Calculated properties

Task: estimate the DFT (PBEsol) result for CuHfTe2Ti5 (Amm2, no. 38).
Answer: ΔE_f -0.39 eV/atom

Task: estimate the DFT (PBEsol) result for the (110) surface of TiNiCuAl (F-43m) (4.2 Å film).
Answer: density of electronic states g(E) within roughly 0.2 eV on either side of the Fermi level 0.751 states/eV per atom

Q: What does DFT (PBEsol) give for AlAu4 (100) (I4/m, no. 87) (d_slab = 10.8 Å)?
A: The density of electronic states g(E) within roughly 0.2 eV on either side of the Fermi level is 0.303 states/eV per atom.

Task: estimate the DFT (PBEsol) result for GeNiV (001) (P21/m, no. 11) (d_slab = 13.4 Å).
Answer: workfunction 4.52 eV

Q: What does SOGGA give for a neutral P interstitial in Ba3Cu4P4 (P-3m1) (33-atom cell, from the pure elements) (remark: doubtful: it includes the strain energy of another functional's geometry)?
A: The E_f is -0.30 eV.

Q: What does HSE06 hybrid DFT give for a neutral Ca vacancy in CaAlB3O7 (Cmme) (48-atom cell)?
A: The theoretical widest DOS gap near the Fermi level E_F is 6.791 eV, the theoretical energy of the lowest unoccupied state relative to the highest occupied state is 0.000 eV, the net spin magnetic moment per cell is 2 Bohr magnetons and the highest spin moment of any atom is 0.265 Bohr magnetons.

Task: estimate the r2SCAN+SOC result for a neutral C interstitial in Zr4AuSnC2 (P-6m2) (32-atom cell).
Answer: density of electronic states g(E) within roughly 0.4 eV on either side of the Fermi level 0.419 states/eV per atom

Q: What does DFT (PBEsol) give for the (110) surface of WIrCo2 (Cmcm) (9.1 Å film)?
A: The workfunction is 5.11 eV.